Crystal	Space group	System	Functional	Result
LaInF6	Fm-3m	electrons	r2SCAN+SOC	peak relaxation-time-normalized power factor at 300 K 3.5 ×10¹⁰ W/(m K² s); peak relaxation-time-normalized power factor at 600 K 8.8 ×10¹⁰ W/(m K² s); peak relaxation-time-normalized power factor at 900 K 12 ×10¹⁰ W/(m K² s)
Rb4CuSi2O7	P-1	-	DFT (r2SCAN)	Si–O nearest-neighbor distance 1.59 Å; Cu–O nearest-neighbor distance 1.96 Å; Rb–O nearest-neighbor distance 2.79 Å